First-principles data

1. NbW3S7Se (P3m1), -0.8% uniaxial strain along [11-20]: GFN1-xTB (tight binding) DOS near EF (about ±0.4 eV) 0.252 states/eV per atom, total energy per atom referenced to zero strain 0.538 meV per atom, uniaxial stress (tension positive) -1.361 GPa
2. Ta2W3Ge5Si5 (No. 8), -2.4% uniaxial strain along [010]: DFT (PBEsol) DOS near EF (about ±0.4 eV) 0.257 states/eV per atom, total energy per atom referenced to zero strain 11.54 meV per atom, uniaxial stress (tension positive) -10.77 GPa
3. nickel monosilicide (No. 123): DFT (PBEsol) DOS near EF (about ±0.4 eV) 0.326 states/eV per atom
4. antiperovskite Mn3GaC (No. 221), no spin: DFT (PBE) DOS near EF (about ±0.4 eV) 1.593 states/eV per atom, energy relative to the FM-initialized state 171.8 meV per Mn atom
5. Lu3Mn3Ga2Si (No. 174), spins ferromagnetic: DFT (PBEsol) DOS near EF (about ±0.4 eV) 0.893 states/eV per atom, spin polarization around the Fermi energy -37.71 %, max. atomic spin moment ms 2.538 μB
6. Sc5Sn3 (No. 193), on the lattice of Ti5Sn3: PW91 DOS near EF (about ±0.4 eV) 0.757 states/eV per atom
7. TaW2Mo2C5 (P3m1): r2SCAN+SOC DOS near EF (about ±0.4 eV) 0.273 states/eV per atom
8. W2MoReTe8 (No. 6), at 6 GPa: DFT (r2SCAN) DOS near EF (about ±0.4 eV) 0.371 states/eV per atom
9. VCrSe2 (C2/m), +1.2% uniaxial strain along [010]: DFT (PBE) DOS near EF (about ±0.4 eV) 0.617 states/eV per atom, max. atomic spin moment ms 3.418 μB, total energy per atom referenced to zero strain 0.581 meV per atom, uniaxial stress (tension positive) 1.059 GPa
10. ordered Ge0.5Si5.5C (No. 160), +2.4% biaxial strain in the (0001) plane, other dimensions held: GFN1-xTB (tight binding) DOS near EF (about ±0.4 eV) 0.111 states/eV per atom
11. Sn2Si4CGe5 (No. 8), at 4 GPa: DFT (r2SCAN) DOS near EF (about ±0.4 eV) 0.099 states/eV per atom
12. Li2FeO3 (No. 12), +1% biaxial strain in the (001) plane: vdW-DF DOS near EF (about ±0.4 eV) 0.418 states/eV per atom, max. atomic spin moment ms 1.700 μB
13. ZrTiSiGe (Pm), -1.6% uniaxial strain along [010]: DFT (PBEsol) DOS near EF (about ±0.4 eV) 0.408 states/eV per atom, total energy per atom referenced to zero strain 2.418 meV per atom, uniaxial stress (tension positive) -2.887 GPa
14. Pd2PSb2Br (No. 4): LAK DOS near EF (about ±0.4 eV) 0.298 states/eV per atom
15. Li2AgBi (Pm-3m): vdW-DF-C09 (remark: doubtful) DOS near EF (about ±0.4 eV) 0.328 states/eV per atom
16. GeSi9C2 (Pm), +2% uniaxial strain along [100], other dimensions held: PBE+D3 DOS near EF (about ±0.4 eV) 0.092 states/eV per atom
17. ScMnNi2P2 (Pmn21), +1% biaxial strain in the (001) plane: DFT (PBEsol) DOS near EF (about ±0.4 eV) 0.563 states/eV per atom, spin polarization around the Fermi energy 2.10 %, max. atomic spin moment ms 3.066 μB, total energy per atom referenced to zero strain 1.836 meV per atom, mean in-plane stress σ∥ (positive = tensile) 2.291 GPa
18. ZnMn2Te4 (No. 227): revPBE DOS near EF (about ±0.4 eV) 0.448 states/eV per atom, spin polarization around the Fermi energy 53.08 %, max. atomic spin moment ms 3.827 μB
19. γ-cobalt orthosilicate: DFT (LDA) DOS near EF (about ±0.4 eV) 0.593 states/eV per atom, spin polarization around the Fermi energy -92.50 %, max. atomic spin moment ms 2.549 μB; vs measured: Co2SiO4 (Pnma): ordered moment 3.9 μB (for Co, 4.2 K, Co1 (4a) site, neutron diffraction)
20. ordered PdSe1.5S0.5 (No. 7), at 3 GPa: DFT (PBE) DOS near EF (about ±0.4 eV) 0.555 states/eV per atom
21. MoSiC2 (P3m1): DFT (PBEsol) DOS near EF (about ±0.4 eV) 0.432 states/eV per atom
22. Re2WTiTe8 (No. 6), at 0.5 GPa: PBE+D3(BJ) DOS near EF (about ±0.4 eV) 0.447 states/eV per atom
23. HfV5CN5 (No. 156): DFT (LDA) DOS near EF (about ±0.4 eV) 0.597 states/eV per atom
24. TeSe (No. 139): DFT (PBEsol) DOS near EF (about ±0.4 eV) 0.567 states/eV per atom
25. InBiSe (P3m1): DFT (PBE) DOS near EF (about ±0.4 eV) 0.528 states/eV per atom
26. Na2Ga2Se3Te (P3m1), on the lattice of In2Ga2Se3Te: DFT (LDA) DOS near EF (about ±0.4 eV) 0.632 states/eV per atom
27. ordered Hf0.25Zr0.75Se2 (No. 166), +1.8% shear strain between [0001] and [1-100]: r2SCAN+rVV10 DOS near EF (about ±0.4 eV) 0.311 states/eV per atom
28. Ti2NbMoS8 (No. 12), -0.5% biaxial strain in the (100) plane: DFT (PBE) DOS near EF (about ±0.4 eV) 0.472 states/eV per atom
29. pyrite-type osmium diselenide, -3.6% biaxial strain in the (001) plane: DFT (PBE) DOS near EF (about ±0.4 eV) 0.079 states/eV per atom
30. LiHgSi12 (No. 191): DFT (PBE) DOS near EF (about ±0.4 eV) 0.247 states/eV per atom
31. PtNi4CuAl6 (No. 6): DFT (PBEsol) DOS near EF (about ±0.4 eV) 0.325 states/eV per atom
32. CuAu-I-type PtMn: DFT (PBEsol) DOS near EF (about ±0.4 eV) 0.524 states/eV per atom, max. atomic spin moment ms 3.545 μB; vs measured: ordered moment 4.3 μB (tetragonal, for Mn, 290 K)